Calculated properties

Q: What does r²SCAN give for NaTlCaS2 [C2/m] (remark: without LO-TO splitting)?
A: The highest zone-center phonon is 239 cm⁻¹.

Task: estimate the PET-MAD-S 1.6 (machine-learned potential) result for Ta2ZrSi2C5 [P3m1] (cell parameters taken from Ta2TiSi2C5) (remark: without LO-TO splitting).
Answer: highest zone-center phonon 865 cm⁻¹

Task: estimate the GGA-PBEsol result for Mg2Cd3HgSe6 [P3m1] (remark: without LO-TO splitting).
Answer: highest zone-center phonon 304 cm⁻¹

Q: What does r²SCAN give for RbAu3Si [R3m] ((11-20)-plane biaxial strain: +1%) (remark: without LO-TO splitting)?
A: The highest zone-center phonon is 305 cm⁻¹.

Task: estimate the r²SCAN result for LiCu2AsS4 [I-42m] (remark: without LO-TO splitting).
Answer: highest zone-center phonon 371 cm⁻¹

Task: estimate the r²SCAN result for CaBaSe2 [R-3m] (remark: without LO-TO splitting).
Answer: highest zone-center phonon 207 cm⁻¹

Task: estimate the CAM-B3LYP result for AgZnSO4F [C2/c] (remark: without LO-TO splitting).
Answer: highest zone-center phonon 1140 cm⁻¹

Task: estimate the r²SCAN+D3(BJ) result for Zr3S5Se [Cm] (remark: without LO-TO splitting).
Answer: highest zone-center phonon 333 cm⁻¹

Task: estimate the HISS result for PbCdSnS3 [P3m1] (remark: without LO-TO splitting).
Answer: highest zone-center phonon 260 cm⁻¹

Q: What does HISS give for RuGe [P6/mmm] (remark: without LO-TO splitting)?
A: The highest zone-center phonon is 318 cm⁻¹.

Q: What does GGA-PBEsol give for GaAl4N2P3 [I-4m2] ((001)-plane biaxial strain: +0.8%) (remark: without LO-TO splitting)?
A: The highest zone-center phonon is 572 cm⁻¹.

Task: estimate the GGA-PBEsol result for Y3Sc2GaN6 [P4/mmm] (remark: without LO-TO splitting).
Answer: highest zone-center phonon 676 cm⁻¹

Task: estimate the r²SCAN result for Cs6OTe2 [P-3m1] (remark: without LO-TO splitting).
Answer: highest zone-center phonon 222 cm⁻¹

Task: estimate the SevenNet-0 (machine-learned potential) result for MgYIr2Ge2 [P-3m1] (remark: without LO-TO splitting).
Answer: highest zone-center phonon 272 cm⁻¹

Task: estimate the HSE result for Li2ZnSiSe2S2 [C2] (remark: without LO-TO splitting).
Answer: highest zone-center phonon 508 cm⁻¹

Q: What does DFT-LDA give for As2S2Se [R-3m] (remark: without LO-TO splitting)?
A: The highest zone-center phonon is 321 cm⁻¹.

Q: What does HSE give for LaBiAl2O6 [R3] (remark: without LO-TO splitting)?
A: The highest zone-center phonon is 761 cm⁻¹.

Q: What does PET-MAD-S 1.6 (machine-learned potential) give for Sr2RuAuSi2 [P-4m2] (remark: doubtful: it relaxed to a cell whose proportions differ from the given one's by over 8%; without LO-TO splitting)?
A: The highest zone-center phonon is 307 cm⁻¹.

Q: What does PET-OMAD-S (machine-learned potential) give for In2GaAlAs4 [Cm] (remark: without LO-TO splitting)?
A: The highest zone-center phonon is 337 cm⁻¹.

Q: What does rVV10 give for NiO2F2 [P-1] (uniaxial [010] strain of +2.4%) (remark: without LO-TO splitting)?
A: The highest zone-center phonon is 1186 cm⁻¹.

Q: What does SevenNet-l3i5 (machine-learned potential) give for Co3Al [Fm-3m] (remark: without LO-TO splitting)?
A: The highest zone-center phonon is 309 cm⁻¹.

Q: What does HSE06+D3 give for BrCl [Cmcm] (+0.5% biaxial strain in the (100) plane) (remark: without LO-TO splitting)?
A: The highest zone-center phonon is 298 cm⁻¹.

Q: What does HSE give for K2Cd2OSe2 [C2/m] ((010)-plane biaxial strain: +3%) (remark: without LO-TO splitting)?
A: The highest zone-center phonon is 543 cm⁻¹.

Task: estimate the r²SCAN result for Mg6Ga3Si2Ge [C2] (under biaxial strain of -2.4% in the (001) plane, other dimensions fixed) (remark: without LO-TO splitting).
Answer: highest zone-center phonon 373 cm⁻¹

Q: What does r²SCAN give for NbRuRhAl [I-4m2] (on the lattice of NbRuNiAl) (remark: without LO-TO splitting)?
A: The highest zone-center phonon is 358 cm⁻¹.

Q: What does GGA-PBEsol give for BiTeS [C2/m] (uniaxial [010] strain of +3.6%) (remark: without LO-TO splitting)?
A: The highest zone-center phonon is 180 cm⁻¹.

Task: estimate the HSE result for CaInFeF6 [P3m1] (remark: without LO-TO splitting).
Answer: highest zone-center phonon 539 cm⁻¹

Task: estimate the SevenNet-0 (machine-learned potential) result for CoPtF6 [R-3] (at 3 GPa) (remark: without LO-TO splitting).
Answer: highest zone-center phonon 538 cm⁻¹

Q: What does GGA-PBEsol give for Ti3Si [Pm-3n] (remark: without LO-TO splitting)?
A: The highest zone-center phonon is 319 cm⁻¹.

Q: What does MACE-MPA-0 (machine-learned potential) give for Pt7Ni [Fm-3m] (remark: without LO-TO splitting)?
A: The highest zone-center phonon is 198 cm⁻¹.

Q: What does r²SCAN give for In2AlNP2 [I-4m2] (remark: without LO-TO splitting)?
A: The highest zone-center phonon is 480 cm⁻¹.

Q: What does r²SCAN give for LaCo2Ge2 [I4/mmm] (remark: without LO-TO splitting)?
A: The highest zone-center phonon is 283 cm⁻¹.